Calculated properties

Calculations on the (101̄0) facet of TiCrAlC (P3̄m1) (5.1 Å slab) with PBE (remark: doubtful) yield a surface energy of 2.5 J/m².
Experiment gives AlN (P63mc) an ionisation energy of 9.5 eV (air-exposed epitaxial film, unchanged after sputter and anneal, synchrotron ARUPS). Calculations on the (101̄0) facet of wurtzite AlN (10.8 Å slab) with HSE06@PBE yield an ionization energy of 6.6 eV.
With LDA+SOC, we obtain for a 2D form of CuAlSe₂ (Amm2) (2-layer slab) (remark: doubtful) a work function of 4.7 eV.
With MACE-MPA-0 (machine-learned potential), we obtain for Si₂GeO₆ (C2) an energy of mixing from SiO2 and GeO2 in the P3221 structure of 8.073 meV/atom.
With LDA, we obtain for the (100) facet of θ-Al₂Cu (15.2 Å slab) a work function of 4.6 eV.
Calculations on Sn_Ti in CoTiO₃ (R3̄) (site fraction 1/8) with PBE yield a net spin moment of the cell of 24 μB and a largest spin moment on one atom of 2.458 μB.
Calculations on the (111) facet of Sc₃Al (Pm3̄m) (10.1 Å slab) with LDA (remark: doubtful: it includes the strain energy of another functional's geometry) yield a surface energy of 1.5 J/m².
With RPBE, we obtain for the (100) facet of AgCoAl (I4mm) (4.3 Å slab) a work function of 3.9 eV.
Calculations on Vac_Si⁰ (4-fold site) in Si₂CGe (R3m) (28-atom supercell) with LDA yield a largest shift of a host atom of 0.432 Å.
Experiment gives ZrN (B1, Fm-3m) a formation enthalpy of -365.5 kJ/mol, or -1.894 eV/atom. Calculations on ZrN (P6₃/mmc) with PBEsol yield a formation energy of -1.6 eV per atom.
With MACE-MPA-0 (machine-learned potential), we obtain for Hᵢ⁰ in tetragonal LaC₂ (I4/mmm) (La-rich limit, 24-atom supercell) a formation energy of 0.1 eV.
With PBEsol, we obtain for RuIr₂NiSi₈ (Cmmm) a density of states within about 0.4 eV of the Fermi level of 0.352 states/eV per atom.